Calculated properties

Formula	Symmetry	System	Theory	Energy difference ΔE with respect to the unstrained lattice [meV atom⁻¹]	Direction-averaged in-plane stress σip (positive for tension) [GPa]
AgCuHgSnS4	I-4, No. 82	(100) in-plane biaxial strain of +1%	MACE-MPA-0 (machine-learned potential)	0.575	0.392